Computed values

We ran PET-OMat-S (machine-learned potential) on Ca2Pd3Si (space group No. 166) (+2% equibiaxial strain in (11-20)) and found that its energy relative to the unstrained structure is 7.723 meV per atom and its average of the two in-plane principal stresses (tension taken as positive) is 3.216 GPa.

We ran r2SCAN on VBiO5 (space group No. 15) (+0.75% equibiaxial strain in (001)) and found that its calculated minimum direct energy gap is 1.308 eV.

We ran AM05 on Cd3HgSe3Te (space group No. 8) and found that its mean atomic volume is 30.2 Å^3/atom.

We ran MACE-MPA-0+D3(BJ) (machine-learned potential) on La4Se3S3 (space group Pmc21) and found that its ΔE_f is -2.23 eV atom⁻¹.

We ran PBEsol on La4AlGa3 (space group Cm) (+2% biaxial strain in the (001) plane) and found that its minimum optical phonon frequency ω_min at the Γ point (imaginary modes negative) is 59.21 cm-1.

We ran r²SCAN+rVV10 on HfNi2Cu (space group No. 119) and found that its D(E) averaged from about 0.2 eV below to about 0.2 eV above E_F is 0.278 states/eV per atom and its average v_F is 5.748 10⁵ m/s.

When Ta2W2MoN5 (space group No. 156) is calculated with r2SCAN, the ΔE_f is -0.66 eV atom⁻¹.

We ran PBEsol on CsNaSeF6 (space group No. 149) and found that its mean atomic volume is 20.2 Å^3/atom.

When HfMo2O8 (space group No. 164) (-1.2% equibiaxial strain in (0001)) is calculated with vdW-DF2, the minimum optical phonon frequency ω_min at the Γ point (imaginary modes negative) is 37.36 cm-1.

When BaSrB2S5 (space group No. 1) is calculated with SevenNet-0 (machine-learned potential), the θ_D from elastic constants is 178.7 K.

When In4AlSb5 (space group No. 82) is calculated with HSE06, the calculated bandgap is 0.67 eV.

When ScAsO4 (space group No. 65) is calculated with PBEsol (remark: doubtful), the direction-averaged optical dielectric constant is 4.841 and the zero-frequency electronic refractive index (directional average) is 2.200.

We ran WC on Y2Pt2Cu (space group Immm) (remark: doubtful: the average over energy may be far from the value at the Fermi level itself, and can even change the other way) and found that its D(E) averaged from about 0.2 eV below to about 0.2 eV above E_F is 0.563 states/eV per atom.

We ran r2SCAN on Sr2Li2AsPO8 (space group No. 38) and found that its theoretical density is 3.684 g/cm^3, its mean nearest-neighbour (NN) spacing is 1.799 Å, its a-axis length is 6.769 Å, its lattice parameter b is 6.150 Å, its lattice parameter c is 9.160 Å and its mean distance between the Li site and its first-shell neighbors is 2.098 Å.

When MgAgCu2 (space group No. 139) is calculated with PBEsol, the bulk modulus B is 107 GPa.

When MgZnO2 (space group No. 12) (-3% [010] uniaxial strain, lateral dimensions fixed) is calculated with TM, the calculated bandgap is 2.38 eV. Measurements on Mg0.5Zn0.5O (alloy) find a band gap of 4.5 eV (film, metastable solid solution).